Task: estimate the ωB97M-V/SMD//B3LYP-D4 with 12 explicit outer waters result for the aqueous equilibrium [Ce(C2HO4)(H2O)8]³⁺ ⇌ [Ce(C2O4)(H2O)6]²⁺ + 2 H2O + H⁺ (ligand, in any protonation state: oxalate) (remark: this method missed its lab check; the method's mean absolute error on like measurements is 1.6 log units).
Answer: −log₁₀ Ka (T = 25 °C) -7.2 and standard Gibbs free energy of reaction at 25 °C -41.2 kJ/mol

Q: What does r²SCAN-D4/SMD//B3LYP-D4 with no outer waters and a literature proton hydration energy give for the loss of H⁺ from the neutral complex [Pt(C2O4)(H2O)2] to give [Pt(C2O4)(OH)(H2O)]⁻ in water (ligand, in any protonation state: oxalate) (remark: the same calculation in ωB97M-V/SMD missed its lab check; the method's mean absolute error on like measurements is 4.0 log units)?
A: The −log₁₀ Ka (T = 25 °C) is 3.0.

Q: What does r²SCAN-D4/SMD//B3LYP-D4 with no outer waters and a literature proton hydration energy give for the aqueous equilibrium [Cr(C2H7O7P2)(H2O)5]²⁺ ⇌ [Cr(C2H6O7P2)(H2O)4]⁺ + H2O + H⁺ (ligand, in any protonation state: 1-hydroxyethane-1,1-diphosphonate) (remark: the same calculation in ωB97M-V/SMD missed its lab check; the method's mean absolute error on like measurements is 4.0 log units)?
A: The −log₁₀ Ka (T = 25 °C) is -7.8.

Q: What does PBE0-D3(BJ)/SMD//B3LYP-D4 with 12 explicit outer waters give for the aqueous-phase deprotonation step [Hg(C2O4)(H2O)3] → [Hg(C2O4)(OH)(H2O)]⁻ + H2O + H⁺ (ligand, in any protonation state: oxalate) (remark: the same calculation in ωB97M-V/SMD missed its lab check; the method's mean absolute error on like measurements is 2.2 log units)?
A: The −log₁₀ Ka (T = 25 °C) is 4.1.

Task: estimate the PBE0-D3(BJ)/SMD//B3LYP-D4 with no outer waters and a literature proton hydration energy result for the ionization equilibrium [Hg(C2H3O2)(H2O)3]⁺ ⇌ H⁺ + [Hg(C2H3O2)(OH)(H2O)2] in aqueous media (ligand, in any protonation state: acetate) (remark: the same calculation in ωB97M-V/SMD missed its lab check; the method's mean absolute error on like measurements is 4.1 log units).
Answer: −log₁₀ Ka (T = 25 °C) -0.9

Q: What does ωB97M-V/SMD//B3LYP-D4 with no outer waters and a literature proton hydration energy give for H⁺ dissociation from aqueous [TaO(C6H4O2)(OH)2(H2O)]⁻ to form [TaO(C6H4O2)(OH)3]²⁻ (ligand, in any protonation state: catecholate) (remark: this method missed its lab check; the method's mean absolute error on like measurements is 4.1 log units)?
A: The −log₁₀ Ka (T = 25 °C) is 10.1 and the standard Gibbs free energy of reaction at 25 °C is 57.9 kJ/mol.

Q: What does r²SCAN-D4/SMD//B3LYP-D4 with 12 explicit outer waters give for the aqueous equilibrium [Hf(C2O4)(H2O)6]²⁺ ⇌ [Hf(C2O4)(OH)(H2O)4]⁺ + H2O + H⁺ (ligand, in any protonation state: oxalate) (remark: the same calculation in ωB97M-V/SMD missed its lab check; the method's mean absolute error on like measurements is 2.6 log units)?
A: The −log₁₀ Ka (T = 25 °C) is -2.4.

Q: What does PBE0-D3(BJ)/SMD//B3LYP-D4 with 12 explicit outer waters give for the formation of [Y(C3H2O4)(H2O)5]⁺(aq) from [Y(C3H3O4)(H2O)7]²⁺(aq) with release of H⁺ and 2 H2O into solution (ligand, in any protonation state: malonate) (remark: the same calculation in ωB97M-V/SMD missed its lab check; the method's mean absolute error on like measurements is 2.2 log units)?
A: The −log₁₀ Ka (T = 25 °C) is -2.5.